First-principles data

| Compound | Symmetry | System | Method | Remark | Result |
|---|---|---|---|---|---|
| Ta2Ag9Ni | P4/mmm | - | HSE06 | - | calculated E_gap 0.0 eV |
| alpha-carbon monoxide | - | under uniaxial strain of -2.4% in the [001] direction | r²SCAN+D3(BJ) | doubtful: the cell may not be fully relaxed | energy difference ΔE with respect to the unstrained lattice 0.446 meV atom⁻¹ |